First-principles data

compound; system; functional; remark; result
amorphous SiO2 surface with an OH density of 4.1 nm⁻²; reaction O-H* + Si(nPr)Cl3 → O-Si(nPr)Cl2* + HCl (first ligand exchange), surface supercell of 1.45 nm²; HSE06-D3(BJ)//r²SCAN+rVV10; "r2SCAN+rVV10 missed its lab check on barriers; a higher saddle may lie on the way; one patch of a glass that a learned potential made"; "barrier height referenced to the adsorbed state 1.42 eV; apparent activation energy (TS relative to the separated reactants) 0.47 eV; reverse barrier from the adsorbed products 1.22 eV; overall energy barrier including desorption (largest rise from any state to a later one) 1.42 eV"
otherwise H-terminated Si(001)-(2×1); reaction Ge2H6(g) → Ge2H5* + H* (dissociative adsorption) at the two atoms of one dimer (bare Si and bare Si), surface supercell of 2.36 nm²; r²SCAN+rVV10; this method missed its lab check on barriers; "barrier height referenced to the adsorbed state 0.23 eV; apparent activation energy (TS relative to the separated reactants) -0.26 eV; energy barrier of the reverse step 2.41 eV; overall barrier height, largest energy difference between any state and a later, higher one 0.23 eV"